Calculated properties

Formula & Space group & Theory & Result & observed \\
\hline
BaCaPCl & #160 & DFT (r2SCAN) & calculated lowest direct bandgap 1.74 eV & - \\
Cu₂FeInSe₄ & #115 & hybrid DFT (HSE06) & calculated lowest direct bandgap 1.48 eV & - \\
Ta₉Ir₈AuIn₂Sn₇ & #119 & hybrid DFT (HSE06) & calculated lowest direct bandgap 1.47 eV & - \\
(NO2)BiF6 & Cmmm & hybrid DFT (HSE06) & calculated lowest direct bandgap 5.15 eV & - \\
BaCa₂Sn₃Te₃O₁₈ & #149 & hybrid DFT (HSE06) & calculated lowest direct bandgap 4.75 eV & - \\
ScSbSe2S & I4/m & hybrid DFT (HSE06) & calculated lowest direct bandgap 1.78 eV & - \\
Cu₄MgNb₂Te₈ & #119 & hybrid DFT (HSE06) & calculated lowest direct bandgap 1.50 eV & - \\
NaCdPO4 & Pnma & hybrid DFT (HSE06) & calculated lowest direct bandgap 4.97 eV & - \\
BeCl₂ & #198 & PBE0 & calculated lowest direct bandgap 6.58 eV; mass density 2.15 g/cm3; ΔE vs. competing phases 105 meV atom⁻¹ & BeCl2 (α' (metastable, orthorhombic body-centred, SiS2 type), Ibam): density = 1.899 g/cm³ \\
Rb₂LiTaO₄ & #36 & r2SCANh & calculated lowest direct bandgap 5.33 eV; mass density 4.76 g/cm3 & - \\
Zr₄O₇F & #44 & DFT (r2SCAN) & calculated lowest direct bandgap 0.19 eV & - \\
IrBO₃ & #176 & hybrid DFT (HSE06) & calculated lowest direct bandgap 2.99 eV; calculated band gap in the presence of spin-orbit coupling 2.62 eV; mass density 7.83 g/cm3; ΔE vs. competing phases 211 meV atom⁻¹ & - \\
PbCoSiO₄ & #9 & r2SCAN+U & calculated lowest direct bandgap 3.45 eV & - \\
PtS & #84 & hybrid DFT (HSE06) & calculated lowest direct bandgap 1.39 eV; mass density 11.05 g/cm3; ΔE vs. competing phases 53 meV atom⁻¹ & PtS (P42/mmc): density = 10.04 g/cm³ (300 K); PtS (tetragonal, B17, P42/mmc): optical gap = 0.8 eV (polycrystal) \\
θ-Al2O3 & C2/m & hybrid DFT (HSE06) & calculated lowest direct bandgap 6.91 eV; mass density 3.62 g/cm3; ΔE vs. competing phases 21 meV atom⁻¹ & density = 3600 kg/m³, or 3.6 g/cm³ (θ, approximate value); Al2O3 (sapphire, R-3c): band gap = 9.0 eV (300 K) \\
Al4SbAs3 & Pmn21 & hybrid DFT (HSE06) & calculated lowest direct bandgap 2.01 eV & - \\